Computed values

We ran PBEsol+DMFT on Sb substituting for Si (site 5 of 5) in Ru8GeSi7 (space group P4/mmm) (14.3% Sb) and found that its largest lasting moment of a d shell in the paramagnet is 0.038 μB and its largest instantaneous moment of a d shell is 1.415 μB.